Computed values

| Compound | Space group | System | measured | Method | Remark | Result |
|---|---|---|---|---|---|---|
| Zr$_5$TiN$_6$ | Pmmm | substitutional niobium impurity at the zirconium site (site 1 of 3), on 1 of 10 sublattice sites | - | DFT-PBEsol | - | electronic DOS in a window of about ±0.4 eV centered on the Fermi energy 0.358 states/eV per atom |
| TlLiIBr | R3m | - | - | DFT-r2SCAN | - | average volume per atom 31.5 Å3/atom |
| In | - | (001) film, about 13 Å thick, with Pd for the outermost In | - | DFT-PBEsol | doubtful | electronic DOS in a window of about ±0.2 eV centered on the Fermi energy 0.460 states/eV per atom |
| ordered Ge$_{0.5}$Si$_{0.5}$C | R3m | neutral carbon antisite on the silicon site, 28-site supercell | - | HSE06@PBE | - | calculated largest gap near E$_F$ 2.244 eV; calculated energy gap between occupied and unoccupied states 2.244 eV |
| SrMgF$_4$ | Cmc2$_1$ | (010)-oriented surface, film 14.7 angstroms in thickness | - | PBE0@PBE | - | calculated lowest direct bandgap 9.203 eV |
| SnGe4 | C2/m | - | - | DFT-PBEsol | - | electronic DOS in a window of about ±0.4 eV centered on the Fermi energy 0.068 states/eV per atom |
| TiNbCN | C2/m | (010)-oriented surface, film 6.1 angstroms in thickness | - | DFT-r2SCAN | - | average distance from each atom to its closest neighbor 2.044 Å; geometric slab thickness excluding atomic radii 4.654 Å; shortest interatomic distance 1.969 Å |
| BaSr3 | Fm-3m | neutral Ba vacancy, 32-atom cell | - | DFT-r2SCAN | - | electronic DOS in a window of about ±0.4 eV centered on the Fermi energy 1.405 states/eV per atom |
| Ta$_2$O$_5$ | Cmmm | (110)-oriented surface, film 11.1 angstroms in thickness | bulk Ta2O5 (phase not stated): band gap = 4.2 eV (300 K) | optB88-vdW | - | calculated band gap E$_g$ 2.43 eV |
| rutile SnO2 | P42/mnm | - | band gap = 3.7 eV (rutile) | DFT-PBE | doubtful | calculated band gap E$_g$ 0.63 eV |
| YPbPSe | P4/mmm | neutral phosphorus antisite on the selenium site, 32-site supercell | - | DFT-PBE | - | average nearest-neighbor outward relaxation at the defect site -0.113 Å; max. displacement of host atoms 0.120 Å |
| HfZrTi$_2$O$_8$ | Imm2 | - | - | DFT-PBEsol | - | average volume per atom 11.4 Å3/atom |
| Al3InP4 | P-43m | neutral In-on-Al antisite, 32-atom cell | - | PBE0@PBE | - | calculated largest gap near E$_F$ 2.934 eV; calculated energy gap between occupied and unoccupied states 2.934 eV |
| LiGaO$_2$ | P4/mmm | - | LiGaO2 (orthorhombic, Pna21): band gap = 5.6 eV | RPBE+D3 | - | calculated lowest direct bandgap 0.927 eV |
| GeSn2N4 | Pm | - | - | DFT (LDA) | - | calculated largest gap near E$_F$ 0.306 eV; calculated energy gap between occupied and unoccupied states 0.306 eV |
| Na$_3$I$_2$Br | P$\bar{6}$m2 | (11$\bar{2}$0)-oriented surface, film 4.3 angstroms in thickness | - | DFT-PBEsol | - | CBM depth below vacuum 2.45 eV |
| Mn$_2$AuAl | Pmmm | (110)-oriented surface, film 6.7 angstroms in thickness | - | DFT-PBE | - | work function 4.53 eV |
| ordered Ge$_{1.5}$Si$_{1.5}$N$_4$ | R3 | neutral vacancy on the nitrogen sublattice (next to 2 Ge and 1 Si), 28-site supercell | - | vdW-DF-cx | doubtful | M$_{tot}$ per cell 0.467 Bohr magnetons; maximum local spin moment 0.112 Bohr magnetons |
| Fe$_3$Sn | P6$_3$/mmc | neutral iron antisite on the tin site, 24-site supercell | - | DFT-PBEsol | - | average nearest-neighbor outward relaxation at the defect site -0.064 Å; max. displacement of host atoms 0.100 Å |
| Mg$_2$SnSiN$_4$ | I$\bar{4}$ | - | - | HSE06@PBE | - | calculated band gap E$_g$ 3.23 eV |
| ordered Ge$_{0.375}$Sn$_{0.375}$Si$_{0.25}$ | Cm | - | - | PET-MAD-S 1.6 (machine-learned potential) | - | K$_0$ 54 GPa |
| YSc$_2$In$_2$N$_5$ | Cm | substitutional selenium impurity at the nitrogen site (next to 3 In and 3 Sc), on 1 of 15 sublattice sites | - | AM05 | - | calculated largest gap near E$_F$ 1.058 eV; calculated energy gap between occupied and unoccupied states 0.000 eV |
| Ge$_2$Bi$_2$S$_5$ | Cm | - | - | PET-OMat-S (machine-learned potential) | - | highest phonon frequency at q = 0 for the cell used in the calculation 267.2 cm^-1 |
| BiRuO3 | R3c | (11-20) surface, 8.7 Å film | - | DFT-r2SCAN | - | work function 4.70 eV |